Simulation summary

DD-r²SCAN gives a Bi-on-Si substitution in sinoite (Si2N2O) (spin magnetic moments of 1 and 0 μB in charge states -2 and -3, respectively, metastable in charge state -2) (remark: it has rearranged away from the named sites; one charge is never the lowest (negative U); the same atoms are lower as another defect; one vibration describes it poorly; such barriers missed their lab check, and real ones can be far lower) a classical capture barrier from the configuration-coordinate curves (electron capture at charge -2) of 0.02 eV and a Marcus capture barrier (electron capture at charge -2) of 0.00 eV. LDA predicts that antipolar Pbca-Hf0.5Zr0.5O2 with 6.25% of the host cations replaced by silver and 4.69% of the oxygen sites left vacant to compensate (fully relaxed Hf15Zr15Ag2O61 supercell, one special quasi-random structure) (remark: not checked against measurements) has an energy relative to the polar Pca21 phase of -8.7 meV per formula unit. HSE06 on r²SCAN geometries predicts that an O atom (bonded to 3 Ga; to 1 In and 3 Ga without the defect; 3.97 Å from the defect) at an O vacancy holding one H (charge -1; as H on metal; the missing O was bonded to 1 In, 1 Ga and 1 Zn; nearest metals Ga at 1.5 Å, In at 1.8 Å, Zn at 2.3 Å, In at 3.4 Å and Ga at 3.6 Å) in amorphous In-Ga-Zn-O (In:Ga:Zn = 1:4:1) (remark: such values missed their lab check; a learned potential made the glass; metals trap two of the electrons, and in HSE06 such forms are almost never as stable as charge +1) has a quadrupole coupling C_Q of ¹⁷O of 4.46 MHz. r2SCAN gives a La-on-Zr substitution adjacent to a Ga-on-Zr substitution in monoclinic ZrO2 (q = -2) (remark: such values missed their lab check, which had only other elements) an initial-state Zr 3d binding-energy shift from the perfect crystal (one atom 2.9 Å from the defect's centre) of -0.67 eV, an initial-state Zr 3d binding-energy shift from the perfect crystal (one atom 3.0 Å from the defect's centre) of -0.41 eV and an initial-state Zr 3d binding-energy shift from the perfect crystal (one atom 4.6 Å from the defect's centre) of -0.54 eV. PW6B95-D3(BJ)//ωB97X-D3(BJ) predicts that the reactant-side complex (gas-phase protolysis, RhF6 + CH3SH → Rh(CH3S)F5 + HF) (2S + 1 = 4) (remark: not checked against measurements) has an enthalpy at 298 K relative to the separated reactants of -182.2 kJ/mol. HSE06 on r²SCAN+rVV10 geometries gives a free-standing (001) film of 6 cation layers cut from tetragonal (P42/nmc) HfO2 (indexed on a 3.6 × 3.6 × 5.2 Å cell, with 2 HCl taken up on each face per 25 Å² cell) (remark: not checked against measurements; the bare film is only metastable; sensitive to the arrangement of H) a change in ionisation energy from the bare film (from the bulk band edge, mean of both faces) of 0.92 eV. r2SCAN gives a Ga atom (with a share of the trapped electrons; neighbours O at 1.90, 1.97 and 2.02 Å; nearest metal In at 3.17 Å; 1.74 Å from the defect) at an O vacancy (charge 0; the missing O was bonded to 1 In and 2 Ga; nearest metals Ga at 1.7 Å, Ga at 2.0 Å, In at 2.4 Å, In at 2.9 Å and Ga at 3.7 Å) in a-InGaO (In:Ga = 2:1) (remark: such values missed their lab check; a learned potential made the glass; it may ionize in a larger cell) a quadrupole coupling C_Q of ⁷¹Ga of -15.9 MHz and a field-gradient asymmetry η of 0.80. transition-state theory on r²SCAN+rVV10 gives the reaction Mg-O + NH3 → Mg-NH2 + H-O of one molecule with one Mg-O bond in amorphous CaMgSi2O6 (at one 2.19 Å bond picked as typical, with the attacked Mg bonded to 6 O, and the leaving O to 1 Si, 2 Mg and 1 Ca at angles of 93°, 113° and 138° to the bond) (remark: not checked against measurements; a learned potential made the glass; other bonds change too; includes the molecule's move from another atom, where it may react more easily; no tunnelling or back reaction) a log10 of the prefactor in s⁻¹ (including the zero-point term, 25 °C) of 14.3, a log10 of the prefactor in s⁻¹ (including the zero-point term, 400 °C) of 13.0 and a log10 of the prefactor in s⁻¹ (including the zero-point term, 900 °C) of 12.5. r²SCAN+rVV10 gives an N atom (in C2H6N; bonded to 2 C, and to Al of the surface) of reacted HfCp(NMe2)3 (split into C9H17HfN2 (on Al and N) and C2H6N (on Al)) on bare AlN(10-10) (coverage 0.59 per nm²) (remark: other products may be lower) a shortest bond length N-C of 1.42 Å, a longest bond length N-C of 1.45 Å, a bond length N-Al (to the surface) of 1.88 Å and a height above the adsorbate-free surface's top heavy atom of 1.9 Å. r2SCAN predicts that CdTe in F-43m (in compression along [100], other stresses relaxed) (remark: past the first instability in r2SCAN) has a stiffness of the softest long-wavelength acoustic wave (at 30% compressive strain) of 5.2 GPa. harmonic transition-state theory on optB88-vdW//rev-vdW-DF2 gives the reaction Ir(EtCp)(chd)* + O* → Ir(cyclo[C(CHCH3)CHCHCHCH])(chd)* + OH* on Ir(111) precovered with 7.4 O per nm² (1.61 nm² cell, chd: 1,3-cyclohexadiene) (remark: the same calculation in rev-vdW-DF2 missed its lab check on clean surfaces' barriers; includes a transfer of charge that depends on the cell, and is probably overstated; an adsorbed state may be short-lived; may be too fast, as any rise to the separated fragments isn't counted) a log10 of the forward rate constant in s⁻¹ (200 °C, per site at unit coverages) of 3.2, a log10 of the forward rate constant in s⁻¹ (300 °C, per site at unit coverages) of 4.9 and a log10 of the forward rate constant in s⁻¹ (400 °C, per site at unit coverages) of 6.1. RPBE + transition-state theory with a kT/h prefactor gives a Ge DB backed by three Ge atoms near the Ge(001)/SiO2 interface (1.1 Å into the Ge from interface 2, total charge 0, reaction: Ge• + H2O → Ge-OH + H) (remark: one path at one site in one model; the released atom ends up bonded, not free; a higher saddle may be missing; not checked against measurements) a log10 of the zero-point-corrected forward rate per second (at 125 °C) of -11.0, a log10 of the zero-point-corrected forward rate per second (at 400 °C) of -1.0, a log10 of the zero-point-corrected reverse rate per second (at 125 °C) of 5.2 and a log10 of the zero-point-corrected reverse rate per second (at 400 °C) of 8.6.